First-principles data

ordered Ba₀.₅Sr₀.₅MgZnP₂ (space group No. 164)
functional: r2SCAN+rVV10
net magnetic moment μ: 0.00 μB/atom

V₃BrCl₂F₆ (space group No. 12)
functional: r2SCAN+U+rVV10
volume: 17.2 Å^3/atom